A Si dangling bond (backed by two Si and one Ge, a model of the Pb1 centre) with added F near the interface of SiO2/Si0.75Ge0.25(001) strained to Si (1.0 Å into the Si0.75Ge0.25 from interface 1) was studied in HSE06 (remark: one site in one model; shallow levels aren't counted; a lower structure may be missing), where its charge state stable throughout the band gap of Si0.75Ge0.25 equals 0.00 e.